First-principles data

Ca₂Cu₆Ge₅ [I4/mmm] by DFT-r2SCAN -> ε2^inter(3 eV) 9.7, ε2^inter(5 eV) 7.6
CsInO [Cmce] by r²SCAN+rVV10 -> ε2^inter(3 eV) 0.99, ε2^inter(5 eV) 4.5
Sr₂RhN [P4/mmm] by r²SCAN+rVV10 -> ε2^inter(3 eV) 4.0, ε2^inter(5 eV) 2.8
ordered CaAuIn₀.₅Al₁.₅ [Cm] by DFT-r2SCAN -> ε2^inter(0.5 eV) 35, ε2^inter(0.75 eV) 29, ε2^inter(1 eV) 19, ε2^inter(1.25 eV) 18, ε2^inter(1.5 eV) 19, ε2^inter(2 eV) 22
Hf3Au2Zn4 [C2/m] by DFT-r2SCAN -> ε2^inter(3 eV) 11, ε2^inter(5 eV) 9.8
Ru₆Ga₅Al [Cmmm] by DFT-r2SCAN -> ε2^inter(3 eV) 11, ε2^inter(5 eV) 5.5
Ba₂PtAg₂ [C2/m] by DFT-r2SCAN -> ε2^inter(0.5 eV) 25, ε2^inter(0.75 eV) 26, ε2^inter(1 eV) 19, ε2^inter(1.25 eV) 15, ε2^inter(1.5 eV) 14, ε2^inter(2 eV) 12
Sc₄PdAu₂Zn [R-3m] by DFT-r2SCAN -> ε2^inter(3 eV) 7.5, ε2^inter(5 eV) 9.0
Hf₃Fe₂Zn₃ [P-62m] by DFT-r2SCAN -> ε2^inter(3 eV) 15, ε2^inter(5 eV) 7.1
LaCoBN [P4/nmm] by DFT-r2SCAN -> ε2^inter(0.5 eV) 6.9, ε2^inter(0.75 eV) 10, ε2^inter(1 eV) 17, ε2^inter(1.25 eV) 18, ε2^inter(1.5 eV) 17, ε2^inter(2 eV) 15
ScPd₉Bi₂ [P4/mmm] by DFT-r2SCAN -> ε2^inter(0.5 eV) 42, ε2^inter(0.75 eV) 58, ε2^inter(1 eV) 41, ε2^inter(1.25 eV) 34, ε2^inter(1.5 eV) 32, ε2^inter(2 eV) 33
PtAuBi [F-43m] by DFT-r2SCAN -> ε2^inter(3 eV) 12, ε2^inter(5 eV) 6.6
PuB₆ (plutonium hexaboride) [Pm-3m] by DFT-r2SCAN -> ε2^inter(0.5 eV) 17, ε2^inter(0.75 eV) 15, ε2^inter(1 eV) 26, ε2^inter(1.25 eV) 18, ε2^inter(1.5 eV) 20, ε2^inter(2 eV) 8.9
HfNiPd [Amm2] by DFT-r2SCAN -> ε2^inter(0.5 eV) 44, ε2^inter(0.75 eV) 29, ε2^inter(1 eV) 22, ε2^inter(1.25 eV) 20, ε2^inter(1.5 eV) 23, ε2^inter(2 eV) 19
Sr₂Au₇Bi [P-4m2] by DFT-r2SCAN -> ε2^inter(3 eV) 7.5, ε2^inter(5 eV) 6.1
Pd₅In [P-62m] by DFT-r2SCAN -> ε2^inter(3 eV) 10, ε2^inter(5 eV) 5.5
Hf₈C₂N₃ [C2/m] by DFT-r2SCAN -> ε2^inter(3 eV) 11, ε2^inter(5 eV) 7.7
BaIrInSn [R3m] by DFT-r2SCAN -> ε2^inter(3 eV) 6.4, ε2^inter(5 eV) 7.0
V6RuIr [Amm2] by DFT-r2SCAN -> ε2^inter(3 eV) 27, ε2^inter(5 eV) 11
α-tin monoxide [P4/nmm] by r²SCAN+rVV10 -> ε2^inter(3 eV) 10, ε2^inter(5 eV) 9.5
La₂YAs₃ [P-3m1] by r²SCAN+rVV10 -> ε2^inter(0.5 eV) 2.9, ε2^inter(0.75 eV) 9.8, ε2^inter(1 eV) 9.9, ε2^inter(1.25 eV) 9.4, ε2^inter(1.5 eV) 9.3, ε2^inter(2 eV) 9.3
CaGa₂Al₂ [I4/mmm] by DFT-r2SCAN -> ε2^inter(0.5 eV) 29, ε2^inter(0.75 eV) 22, ε2^inter(1 eV) 14, ε2^inter(1.25 eV) 14, ε2^inter(1.5 eV) 19, ε2^inter(2 eV) 28
FeCo₂GaN [P4/mmm] by DFT-r2SCAN -> ε2^inter(0.5 eV) 29, ε2^inter(0.75 eV) 29, ε2^inter(1 eV) 28, ε2^inter(1.25 eV) 28, ε2^inter(1.5 eV) 27, ε2^inter(2 eV) 18
Sc₆As₃Se₂S [C2/m] by DFT-r2SCAN -> ε2^inter(0.5 eV) 8.3, ε2^inter(0.75 eV) 3.3, ε2^inter(1 eV) 2.1, ε2^inter(1.25 eV) 1.5, ε2^inter(1.5 eV) 2.3, ε2^inter(2 eV) 5.0